Computed values

Crystal	Case	Method	Remark	Lower limit of log10 of the uptake rate on Mo(110) over that on SiO2 (150 °C)	Lower limit of log10 of the uptake rate on Mo(110) over that on SiO2 (250 °C)	Upper limit of log10 of the uptake rate on Mo(110) over that on SiO2 (150 °C)	Upper limit of log10 of the uptake rate on Mo(110) over that on SiO2 (250 °C)
bare Mo(110) versus amorphous SiO2 with 4.1 OH per nm²	initial uptake of tricarbonyl(cycloheptatriene)molybdenum after the inhibitor (dimethylamino)trimethylsilane (100 Pa; a layer with a one-molecule gap in each cell wherever it stays), precursor at 10 Pa	transition-state theory on r2SCAN+rVV10 (no better than guessing on published processes)	this method missed its lab check on sticking probabilities; first steps on ideal surfaces, not a film's selectivity; one patch of a glass that a learned potential made; the limits are for a further step that takes 1 s or no time; the slab has a lower form; this approach missed its lab check on selectivity; uptake on Mo(110) may be too high; uptake on SiO2 is rough	13.4	11.9	16.3	16.6